| formula | space group | case | functional | ionization potential (IP) [eV] |
|---|---|---|---|---|
| HfO4Zr (100) surface | Pmmn, orthorhombic | 5.4 Å thin film | HSE06@PBE | 5.84 |